Calculated properties

compound & symmetry & case & theory & remark & result \\
\hline
Al(acac)(CH3)2 adsorbed on Al-terminated RuAl(100) & - & acac: acetylacetonate & detailed balance with unit sticking on rev-vdW-DF2 & this method missed its lab check on binding energies & log10 k_des (s⁻¹) at 200 °C -7.6; log10 k_des (s⁻¹) at 300 °C -2.7; log10 k_des (s⁻¹) at 400 °C 0.7 \\
clean copper (111) surface & - & (cyclopentadienyl)tris(dimethylamido)hafnium adsorbed on a full inhibitor layer of methanethiol (bound by MeSH → CH3S* + ½ H2; 6.1 per nm²), less one molecule per cell,, 1.48 nm² supercell & transition-state theory on r2SCAN+rVV10 & not checked against measurements; with estimated vibrations & Arrhenius activation energy of molecular desorption at 250 °C 0.77 eV; log10(A_des / s⁻¹) for molecular desorption at 250 °C 19.1; log10 k_des (k_des in s⁻¹) for desorption of the intact molecule at 150 °C 9.9; log10 k_des (k_des in s⁻¹) for desorption of the intact molecule at 250 °C 11.7; log10 k_des (k_des in s⁻¹) for desorption of the intact molecule at 350 °C 12.8 \\
interstitial H near the interface of SiO2 on the polar faces of 4H-SiC & - & 4.1 Å into the amorphous SiO2 from interface 2, the C face, (000-1), of 4H-SiC against SiO2, bonded to 1 O at charge +1, bonded to 1 Si at charge -1 & HISS & one site in one model; a metastable level in HSE06; the same calculation in HSE06 missed its lab check & thermodynamic charge-state transition energy (+1/0) measured from the valence band top of 4H-SiC 3.36 eV; thermodynamic charge-state transition energy (0/-1) measured from the valence band top of 4H-SiC 2.61 eV \\
W & Im-3m, no. 229 & H on an interstitial site at the 90° (edge) 1/2⟨111⟩ dislocation, dislocation with b = 1/2⟨111⟩ lying along ⟨112⟩ in the (110) slip plane, defect–image distance 7.7 Å along the line & r2SCAN on PBEsol geometries & this method missed its lab check & binding energy to the dislocation (positive = attractive) 0.88 eV \\
ZrSi (zirconium silicide) & Cmcm, no. 63 & V_Zr-V_Si divacancy & RPBE + transition-state theory with r2SCAN vibrations & the same calculation in r2SCAN missed its lab check on diffusion in compounds; a lower path may exist & log10(D_defect,b / cm² s⁻¹) at 300 °C -24.4 \\
amorphous multicomponent oxide with In, Ga and Zn cations in a mole ratio of 2:2:1 & - & O atom (bonded to 2 In, 1 Ga and 1 Zn; 2.77 Å from the defect) at interstitial H (charge -1; as H on metal; nearest metals In at 1.9 Å, In at 2.0 Å, In at 2.8 Å, In at 3.1 Å and In at 3.4 Å) & LAK on r2SCAN geometries & such values missed their lab check; a learned potential made the glass; usually not the lowest form at this charge; the sign means little, as η is near 1 & ¹⁷O quadrupolar coupling constant C_Q -1.43 MHz \\
Ru2Al3 intermetallic & I4/mmm, no. 139 & point defect Ru_Al, Wyckoff site of multiplicity 2 (4/mmm) & PBEsol + dilute-defect thermodynamics with r2SCAN vibrations & not checked against measurements; uses lower magnetic states in which it wasn't relaxed & log10 of the equilibrium defect concentration per lattice site at 400 °C in the stoichiometric crystal -14.6; log₁₀ of the thermal-equilibrium defect concentration per lattice site at 400 °C for an 0.2 at.% Al excess -26.0; log₁₀ of the thermal-equilibrium defect concentration per lattice site at 400 °C for an 0.2 at.% Ru excess -3.3 \\
amorphous In-Ga-Zn oxide (In:Ga:Zn = 2:1:1) & - & O atom (neighbours Ga at 1.97 Å (which has 4 O), In at 2.19 Å (5 O), In at 2.24 Å (6 O), In at 2.34 Å (6 O)), defect-free, quenched sample 2, 1 eV broadening, energy scale calibrated to ZnO's measured peak & r2SCAN with half a core hole & such values missed their lab check; a learned potential made the glass & E_onset (O K-edge, σ = 0.25 Mb) 531.47 eV; O K-edge XAS centroid (528–548 eV) 538.43 eV; O K-edge XANES peak energy (peak 1 of 3) 533.7 eV; O K-edge absorption peak energy (2nd of 3 peaks) 537.9 eV; energy of the 3rd of 3 peaks in the O K-edge XAS spectrum 544.5 eV \\